BiCu2Sn4 (space group R-3m) by PBEsol (remark: doubtful) → density of states within about 0.2 eV of the Fermi energy 0.439 states/eV per atom
ScGaCO (space group R-3m) by HSE06 → V/N 11.9 Å³ per atom
B4PAsSb2 (space group Pmm2), at 6 GPa by r2SCAN → longest center-to-vertex distance in the P coordination polyhedron 2.025 Å, relative volume variation -4.281 %
CaLiBi (space group I4/mmm) by PET-OMAD-S (machine-learned potential) → V/N 26.8 Å³ per atom
B19 TiAu, -3% biaxial strain in the (100) plane, other dimensions held by EAM (force field) → strain energy E_s 30.12 meV/atom, average in-plane stress (tensile positive) -9.977 GPa
Li2BaSiS4 (space group I-42m) by PBEsol → electron band mass 0.43 m_e
ordered Sc0.5Al0.5N (space group P-4m2), +1% biaxial strain in the (001) plane by r2SCAN → strain energy E_s 1.345 meV/atom, average in-plane stress (tensile positive) 1.812 GPa
Ni2AuAg (space group Fm-3m) by r2SCAN → lowest zone-centre optic mode frequency (negative when imaginary) 133.4 cm-1
BeHgZn3S5 (space group R3m) by HSE06 → electron band mass 0.24 m_e
cadmium cyanamide (space group R-3m) by PBEsol → average high-frequency dielectric constant 4.618, orientationally averaged refractive index in the long-wavelength limit 2.149, signed birefringence (n_ε − n_ω) 0.739
BAl4Sb5 (space group I-4) by r2SCAN → ΔE_f -0.09 eV per atom
GaAl5N5Sb (space group R3) by PBEsol → electron band mass 0.20 m_e
TiPtSSe3 (space group Pm), +1.5% biaxial strain in the (100) plane by optB88-vdW → density of states within about 0.2 eV of the Fermi energy 0.092 states/eV per atom, strain energy E_s 4.258 meV/atom, average in-plane stress (tensile positive) 1.974 GPa
ScTi2Al4 (space group I4/mmm) by r2SCAN → D_calc 3.382 g/cc, nearest-neighbor distance averaged over all atoms 2.705 Å, cell parameter a 6.730 Å, cell parameter along the c axis 5.390 Å, average Sc-site bond length (4 nearest neighbors) 2.873 Å
Sc3In2AlN6 (space group Amm2) by SevenNet-l3i5 (machine-learned potential) → V/N 11.7 Å³ per atom
CsB3S5 (space group P1) by r2SCAN → static dielectric constant ε_0 5.6
Ga2Al2N3As (space group Cmm2) by HSE06 → computed direct gap E_g,dir 0.381 eV
zirconium ditelluride (space group R-3m), at 4.5 GPa by rVV10 → density of states within about 0.2 eV of the Fermi energy 0.340 states/eV per atom, mean carrier speed at the Fermi energy 5.664 10⁵ m/s
BaTi2P2 (space group I4/mmm) by PET-OMat-S (machine-learned potential) (remark: without LO-TO splitting) → highest phonon wavenumber at q = 0 (without LO–TO splitting) 358 cm-1
RuIrPbO6 (space group P312), at 8 GPa by r2SCAN → V/N 12.4 Å³ per atom
cesium hexafluoroaurate (space group R-3), -1% biaxial strain in the (10-10) plane by LDA → computed E_gap 2.30 eV
ordered K0.5Na0.5NbO3 (space group Pm), -1.5% biaxial strain in the (001) plane by r2SCAN → strain energy E_s 3.735 meV/atom, average in-plane stress (tensile positive) -3.078 GPa
Ba4RhAsBrCl (space group P2/m), +1% uniaxial strain along [010] by r2SCAN → lowest zone-centre optic mode frequency (negative when imaginary) 25.39 cm-1
WMoRu3Ag3 (space group Amm2), on the lattice of WMoRu3Ir3 by HISS → computed E_gap 0.00 eV
ordered AuIn0.5Al0.5SSe (space group C2), -2% biaxial strain in the (010) plane by GLLB-SC → computed direct gap E_g,dir 2.978 eV
ordered ZnSe0.25Te0.75 (space group R3m) by rSCAN → computed E_gap 1.11 eV
Na3LiCl2I2 (space group C2) by r2SCAN → electron band mass 0.40 m_e
ordered Cd0.8Mg0.2Te (space group R-3m) by HSE06 → density of states within about 0.2 eV of the Fermi energy 0.272 states/eV per atom
Cs3AuI2 (space group I4/mmm) by r2SCAN → V/N 55.9 Å³ per atom
YGe3 (space group Cmcm), +2% uniaxial strain along [010] by CHGNet 0.3.0 (machine-learned potential) → lowest zone-centre optic mode frequency (negative when imaginary) -81.13 cm-1
ordered Zn0.25Cd0.75Se0.25Te0.75 (space group Pmm2) by r2SCAN → hole effective mass (harmonic mean over directions) 0.221 m_e
NaCl-type cadmium sulfide, +2% biaxial strain in the (001) plane, other dimensions held by HSE06 → computed direct gap E_g,dir 2.265 eV; vs expt.: unstrained CdS (wurtzite, P63mc): band gap 2.42 eV (at Γ)